DFT results

[r²SCAN+rVV10] orthorhombic FLuO2Pb (#62): density = 8.88 g/cm³, energy above competing phases = 29 meV/atom, cohesive energy = 5.85 eV/atom